| Crystal | Space group | Method | Remark | ΔHf [eV per atom] |
|---|---|---|---|---|
| Cs2SSe4TeV2 | P1 | r2SCAN-L | doubtful: it includes the strain energy of another functional's geometry | -0.92 |
| B4YZr | P6/mmm | hybrid DFT (HSE06) | doubtful: it includes the strain energy of another functional's geometry | -0.88 |
| Ba2O3Zn | Immm | hybrid DFT (HSE06) | - | -1.99 |
| TlCdBiCl6 | P312 | DFT (LDA) | - | -1.16 |
| Ag2AlBSe4 | I-4 | WC | doubtful: it includes the strain energy of another functional's geometry | -0.31 |
| HfMoS4 | R3m | r2SCAN+D3(BJ) | - | -1.27 |
| Cs2Cd2SnTe4 | C2/m | r2SCAN+SOC | - | -0.79 |
| Mg2TiNbO6 | R3 | hybrid DFT (HSE06) | - | -2.87 |
| CaK2Mg2Te4 | C2/m | MACE-MPA-0 (machine-learned potential) | - | -1.17 |
| Ga4AsP2Sb | I-4 | DFT-PBEsol | - | -0.29 |
| PbSi6Sn | P-42m | DFT (r2SCAN) | - | 0.21 |
| Se3TaTeW | P3m1 | rVV10 | - | -0.43 |
| BiOSbSr4 | I4mm | DFT (r2SCAN) | - | -1.77 |
| Ag2HgSeSiTe3 | Cm | PBEsol+D3(BJ) | - | -0.03 |
| Co4NiRu3 | C222 | r2SCAN+rVV10 | - | 0.17 |
| IrScTi | P-62m | r2SCAN+SOC | - | -0.83 |
| Cu3Ni3Pt2 | Fmmm | hybrid DFT (HSE06) | doubtful | -0.21 |
| AlHgScZn | F-43m | PBEsol+SOC | - | -0.32 |
| H5Rb2Y | I4mm | DFT-PBEsol | - | -0.12 |
| Br6Li2Th | P-31m | optB88-vdW | - | -2.00 |
| Cd3SSnTe3 | Pm | DFT-PBEsol | - | -0.31 |
| K2NaOI | P4/mmm | DFT (LDA) | doubtful: it includes the strain energy of another functional's geometry | -1.48 |
| Nb6ReAl | Pm-3 | r2SCAN+D3(BJ)+SOC | - | -0.24 |
| NNbO2Sr | P4mm | SCAN+rVV10 | - | -2.64 |